wurtzite Ga0.75Sc0.25N with La on 4.17% of the cation sites, stress-free, one quasi-random Ga34Sc12La2N48 cell; PBEsol (remark: not checked against measurements); ε11^S (static, ⊥ c) 11.82; εzz (static, z ∥ c) at constant strain 14.57
splitting of adsorbed SiH3N(C(CH3)(NCH3))(CH3) into surface-bound SiH3 and N,N'-dimethylacetamidinate fragments on the CsCl-type RuSi(110) face terminated by both ruthenium and silicon, Me-amd: N,N'-dimethylacetamidinate; r2SCAN+rVV10//rev-vdW-DF2 (remark: the same calculation in rev-vdW-DF2 missed its lab check; it probably has a faster way to split); activation energy from the adsorbed reactant 0.71 eV; apparent activation barrier, referenced to the gas-phase reactant -1.79 eV
bixbyite In2O3 (Ia-3), N on O's site, in its lowest form at each charge; HSE06 (remark: the supercell may bias an open shell's anisotropy; it may have changed its form; not checked against measurements); ε(+2/0) − E_VBM at -2% (001) biaxial strain, lowest-energy orientation 1.492 eV
unsupported (011) nanosheet comprising 8 cationic layers of m-ZrO2 (P21/c), 3 HF adsorbed on each surface per 38 Å² cell; LDA on r2SCAN+rVV10 geometries (remark: not checked against measurements); γ_surf (mean of both faces, relative to the crystal and free HF at 0 K) -1.05 J m-2; excess energy over the bulk monoclinic (P21/c) polymorph and free HF molecules at 0 K -309.4 meV per cation; adsorption energy per HF relative to the bare film (negative if favorable) -2.158 eV
InAs (F-43m) with Si on 1.56% of the As sites (2.8×10²⁰ cm⁻³), periodic array of neutral dopants, at the undoped r2SCAN+rVV10 lattice; r2SCAN (remark: the same calculation in HSE06 missed its lab check); change in m_opt with SOC relative to without SOC (undoped host, RBA, matched hole density) 21 %
amorphous In-Ga-Zn oxide (In:Ga:Zn = 3:1:2), O atom (bonded to 2 In and 2 Zn; 2.68 Å from the defect) at interstitial H (charge +1; as a hydroxyl; nearest metals Zn at 2.3 Å, Zn at 2.3 Å, Zn at 2.5 Å, In at 2.6 Å and In at 2.7 Å); HSE06 on r2SCAN geometries (remark: such values missed their lab check; a learned potential made the glass; the sign means little, as η is near 1); ¹⁷O quadrupole coupling C_Q (eQV_zz/h) -2.00 MHz
Si2N2O (amorphous surface, NH2: 1.7 nm⁻², OH: 3.4 nm⁻², NH: 3.4 nm⁻²), band of the bend of OH bonded to Si (mixed with the antisymmetric Si-N stretch of NH bonded to two Si; the 2nd highest in wavenumber of 3 such; one mode per cell), 1.2 nm² supercell; rev-vdW-DF2 (remark: not checked against measurements; one small patch, and a learned potential made the glass); IR intensity per cell with the field normal to the surface 0.0 km/mol
H-terminated Si(100)-(2×1), one H per surface dimer atom, tricarbonyl(1,3-cyclohexadiene)ruthenium adsorbed, 1.18 nm² surface unit cell; transition-state theory on optB88-vdW//r2SCAN+rVV10 (remark: not checked against measurements); log10[k_des,mol (s⁻¹)] at 150 °C 11.2; log10[k_des,mol (s⁻¹)] at 250 °C 12.5
bare, unpassivated (110) NiAl, O atom (bonded to H and O, and to Al of the surface) of intact adsorbed H2O2, 1.08 nm⁻² coverage; r2SCAN on r2SCAN+rVV10 geometries (remark: at best metastable, as a reacted form is lower); net Bader charge of the oxygen atom in the ground state -0.84 e; net Bader charge of the core-ionized oxygen atom, core-hole charge included -0.70 e; Bader electrons gained by the adsorbate upon core-hole creation (overestimates the charge transfer) 0.80
Ru(0001) with 1 ML of H in fcc sites, C atom (in C6H19N2Si, which has no bond to the surface; bonded to 3 H and Si; C-Si 1.87 Å) of reacted SiMe2(NMe2)2 (turned into C6H19N2Si (with H from the slab, with no bond to the surface)), 0.99 nm⁻² coverage; RPBE ΔSCF on r2SCAN+rVV10 geometries (remark: its lab check passed, but had no case like this; other products may be lower; a charge-transfer final state, so the main line may lie higher); C 1s BE (vs. EF, one-point calibration to experiment) 286.12 eV
PtSi (platinum monosilicide) (No. 62), freestanding 0.18 nm (010) film, thickness of 1 atomic plane; r2SCAN (remark: this method missed its lab check on elements' work functions; as cut, the layer is separate chains rather than a bonded sheet; partly reconstructed from the ideal cut); work function 4.93 eV
an isolated pair of neutral K and Rb atoms, lowest electronic state found, the interaction energy over the bare nuclei's repulsion; scalar-relativistic r2SCAN (remark: not checked against measurements); φ(r = 2 Å) 0.00111; φ(r = 2.2 Å) 0.000665; φ(r = 2.4 Å) 0.000405; φ(r = 2.6 Å) 0.000248; φ(r = 2.8 Å) 0.000144; φ(r = 3 Å) 6.71e-05
amorphous SiO2 with 4.1 OH per nm², band of the antisymmetric Si-O stretch of O bonded to two Si (one mode per cell) at the reacting site after the step O-H* + Si2Cl6 → O-Si(SiCl3)Cl2* + HCl (SiCl3 = trichlorosilyl), 1.5 nm² cell; rev-vdW-DF2 (remark: one small patch, and a learned potential made the glass; the product may have lower forms); d_avg of the bonds involved in the stretching mode 1.626 Å
Ta(NH3)Cl_ads → Ta(HCl)(NH2)_ads on TaN(10-11) (ε phase, N surface termination); RPBE//rev-vdW-DF2 (remark: only an estimate, as no saddle converged); activation energy from the adsorbed reactant 1.72 eV
gaseous WO⁺, quartet, cation of: tungsten monoxide; ωB97X-D3(BJ); W Hirshfeld charge 1.13 e; O Hirshfeld charge -0.13 e; W Hirshfeld spin population 3.09; O Hirshfeld spin population -0.09
H/GaN(0001), with the reaction site excluded from the H coverage, reaction CH3* → CH3(g) (desorption of a radical) at a surface Ga atom, H coverage of 3/4 monolayer, adjacent Ga-H group, surface supercell of 1.05 nm²; r2SCAN+rVV10 (remark: not checked against measurements); reaction energy for desorption 3.28 eV
the reaction Al(CH3)I* → AlI* + CH3* on Al-terminated Al3Ta(110); r2SCAN+rVV10//rev-vdW-DF2 (remark: the same calculation in rev-vdW-DF2 missed its lab check; the saddle has no imaginary mode on a rigid slab; the surface itself rearranges); activation energy from the adsorbed reactant 0.90 eV
amorphous multicomponent oxide with In, Ga and Zn cations in a mole ratio of 2:2:1, In atom (bonded to 5 O; 2.78 Å from the defect) at interstitial H (charge -1; as a hydroxyl; nearest metals Zn at 2.6 Å, In at 2.7 Å, In at 2.8 Å, In at 3.0 Å and Ga at 3.2 Å); r2SCAN (remark: such values missed their lab check, which had only other elements; a learned potential made the glass; metals trap two of the electrons, and in HSE06 such forms are almost never as stable as charge +1; includes a lasting rearrangement of the glass); ¹¹⁵In NMR quadrupolar coupling parameter C_Q 154 MHz; asymmetry parameter η of the electric field gradient tensor 0.54
isolated Cr⁰–Ba⁰ atom pair, lowest electronic state found, relative to the separated-atom limit; scalar-relativistic LDA (remark: not checked against measurements); interatomic potential at 1.3 Å 40.94 eV; interatomic potential at 1.4 Å 25.82 eV; interatomic potential at 1.5 Å 16.00 eV; interatomic potential at 1.6 Å 9.626 eV; interatomic potential at 1.8 Å 3.055 eV; interatomic potential at 2 Å 0.732 eV
reaction CH3C(O)CC(CH3)O* + O* → CH3C(O)CC(CH2)O* + OH* on the Ir(211) surface; r2SCAN+rVV10//rev-vdW-DF2 (remark: the same calculation in rev-vdW-DF2 missed its lab check); activation barrier with respect to the separately adsorbed reactants 1.50 eV
S at the Mo(001)/TiN(001) coincidence interface, solute coverage 1 atom per 0.79 nm², 8:9 coincidence cell, 45° rotation, TiN strained -0.7% and -0.7%; PBEsol (remark: not checked against measurements; an idealized interface, with no sites tried inside the TiN); solute binding energy at the most stable site relative to a substitutional site in bulk Mo, negative if bound -2.30 eV
interstitial O inside the layer of free-standing monolayer BiOCl; HSE06 (remark: the same atoms are lower as another defect; not checked against measurements); binding energy of the free neutral atom to the sheet (positive if bound) 0.45 eV
ZnS (zinc monosulfide) (No. 216), (111) CTB, rotation twin, in-plane biaxial strain of −2%; LDA on r2SCAN geometries (remark: not checked against measurements); fault energy per unit area 3.1 mJ/m²
amorphous multicomponent oxide with In, Ga and Zn cations in a mole ratio of 1:1:4, O atom (bonded to 1 In, 1 Ga and 2 Zn; 3.74 Å from the defect) at interstitial H (charge -1; as a hydroxyl; nearest metals Ga at 2.5 Å, In at 2.5 Å, In at 2.6 Å, In at 2.7 Å and Zn at 2.8 Å); LAK on r2SCAN geometries (remark: such values missed their lab check; a learned potential made the glass; it may ionize in a larger cell; metals trap two of the electrons, and in HSE06 such forms are almost never as stable as charge +1; includes a lasting rearrangement of the glass; the sign means little, as η is near 1); ¹⁷O quadrupole coupling C_Q (eQV_zz/h) 2.66 MHz
amorphous form of Ga2O3, O atom (bonded to 3 Ga; 2.96 Å from the defect) (the lower in shift of 2 such) at an O vacancy (charge 0; the missing O was bonded to 3 Ga; nearest metals Ga at 1.2 Å, Ga at 1.9 Å, Ga at 2.5 Å, Ga at 3.3 Å and Ga at 3.4 Å); r2SCAN (remark: not checked against measurements; a learned potential made the glass; includes a lasting rearrangement of the glass; with the core hole its sign may differ); O 1s BE shift (initial state only) vs. mean O BE of the defect-free film 0.20 eV; initial-state contribution to the O 1s binding energy shift, referenced to the same atom with no defect present 0.18 eV
the gas-phase dissociation AlH(NEt2) → AlH + NEt2; CCSD(T)//ωB97X-D3(BJ) (remark: not checked against measurements); BDE(0 K) 2.45 eV
O in place of one Si atom 0.6 Å below the Ni-terminated δ-Ni2Si(100) surface, axes b < a < c; RPBE on rescaled rev-vdW-DF2 geometries (remark: the same calculation in rev-vdW-DF2 missed its lab check on pure metals); seg. energy (ref. like site at depth 3.5 Å, negative favors this site) -1.72 eV
amorphous multicomponent oxide with In, Ga and Zn cations in a mole ratio of 5:1:6, O atom (neighbours Zn at 1.94 Å (which has 3 O), In at 2.09 Å (6 O), In at 2.16 Å (6 O); 3.1 Å from the defect) at an O vacancy (charge 0; the missing O was bonded to 1 In, 1 Ga and 1 Zn; nearest metals Zn at 1.5 Å, Ga at 1.7 Å, In at 2.7 Å, Zn at 3.2 Å and Zn at 3.4 Å); r2SCAN (remark: not checked against measurements; a learned potential made the glass; it may ionize in a larger cell; with the core hole its sign may differ); O 1s BE shift (initial state only) vs. mean O BE of the defect-free film -1.03 eV; initial-state contribution to the O 1s binding energy shift, referenced to the same atom with no defect present -0.55 eV
an O vacancy in amorphous In-Zn oxide (In:Zn = 1:2), 156-atom sample no. 2; r2SCAN + transition-state theory (remark: a learned potential made the glass; not checked against measurements; corrected for the glass's own relaxation); base-10 logarithm of the defect diffusivity in cm²/s at 100 °C in the +2 charge state -17.4; base-10 logarithm of the defect diffusivity in cm²/s at 200 °C in the +2 charge state -13.7; base-10 logarithm of the defect diffusivity in cm²/s at 300 °C in the +2 charge state -11.3; base-10 logarithm of the defect diffusivity in cm²/s at 400 °C in the +2 charge state -9.6
gas-phase reaction Rh(acac)(cod) → Rh(cod) + acac, acac: acetylacetonato, cod: 1,5-cyclooctadiene; a collision-limit estimate on r2SCAN-D4//PBE0-D3(BJ) (remark: not checked against measurements); log₁₀ of the upper-bound high-pressure-limit rate coefficient in s⁻¹ at 200 °C -25.7; log₁₀ of the upper-bound high-pressure-limit rate coefficient in s⁻¹ at 300 °C -17.4; log₁₀ of the upper-bound high-pressure-limit rate coefficient in s⁻¹ at 400 °C -11.6
the gas-phase silylation ScCl3 + SiH4 → Sc(SiH3)Cl2 + HCl; ωB97M-V//ωB97X-D3(BJ); Eckart transmission coefficient for the highest-energy transition state at 100 °C 1; Eckart transmission coefficient for the highest-energy transition state at 200 °C 1; Eckart transmission coefficient for the highest-energy transition state at 300 °C 1; Eckart transmission coefficient for the highest-energy transition state at 400 °C 1
isolated Nb⁰–Xe⁰ atom pair, state: lowest found, ratio: interaction energy / unscreened nuclear repulsion energy; scalar-relativistic r2SCAN (remark: not checked against measurements); φ(r = 1.4 Å) 0.00274; φ(r = 1.5 Å) 0.00203; φ(r = 1.6 Å) 0.00149; φ(r = 1.8 Å) 0.000789; φ(r = 2 Å) 0.000396; φ(r = 2.2 Å) 0.000182